## β-Si3N4 (P63/m), C on Si's site next to Ge on Si's site, net spin 0 μB at charge -2 and 1 μB at charge -3, in a metastable form at charge -2
HSE06 results
remark: one charge is never the lowest (negative U); one vibration describes it poorly; from an extrapolated curve; such values missed their lab check
mean number of phonons emitted (Huang–Rhys factor) on relaxing in charge state -3 from the charge -2 geometry: 54

## wurtzite ZnO, phosphorus on the oxygen site, spin state with total moment 0 μB for defect charge +1 and 1 μB for defect charge 0
HISS results
remark: one charge is never the lowest (negative U); a lower electronic state was found; one vibration describes it poorly; from an extrapolated curve; such values missed their lab check
mean number of phonons emitted (Huang–Rhys factor) on relaxing in charge state 0 from the charge +1 geometry: 95

## zinc blende GaAs, complex formed by beryllium on the gallium site and an arsenic vacancy, magnetic moment 1 μB in charge state +1 and 0 μB in charge state 0, metastable configuration in charge states +1 and 0
HISS results
remark: one charge is never the lowest (negative U); one vibration describes it poorly; from an extrapolated curve; such values missed their lab check
mean number of phonons emitted (Huang–Rhys factor) on relaxing in charge state +1 from the charge 0 geometry: 84

## InGaZnO4 (P2/m, monoclinic), complex formed by nitrogen on the oxygen site and tin on the indium site, ordered cation sublattice, In site [6 O, avg. 2.19 Å] and O site [1 Ga + 3 In, avg. 2.15 Å], net moment 1 μB (charge +3) and 2 μB (charge +2), charge +2 in a metastable configuration
HSE06 results
remark: it has rearranged away from the named sites; one charge is never the lowest (negative U); the pair isn't bound at some charges; one vibration describes it poorly; from an extrapolated curve; such values missed their lab check
mean number of phonons emitted (Huang–Rhys factor) on relaxing in charge state +2 from the charge +3 geometry: 42